{"compound": "hexagonal NiS", "method": "r²SCAN+rVV10", "density of states within about 0.4 eV of the Fermi level [states/eV per atom]": 0.705}
{"compound": "NbTaTi2Si4", "space_group": "Pmmm", "system": "neutral Ti vacancy (next to 8 Si and 4 Ta), 32-atom cell", "method": "DFT-PBEsol", "density of states within about 0.4 eV of the Fermi level [states/eV per atom]": 0.512}
{"compound": "GaAlNAs", "space_group": "P3m1", "system": "carbon substituting for nitrogen, with 25% carbon", "method": "r²SCAN+rVV10", "remark": "doubtful", "density of states within about 0.4 eV of the Fermi level [states/eV per atom]": 0.124}
{"compound": "Rb", "space_group": "Im-3m", "system": "Ba substituting for Rb, 1 in 32", "method": "PBE+D3(BJ)", "density of states within about 0.4 eV of the Fermi level [states/eV per atom]": 0.967}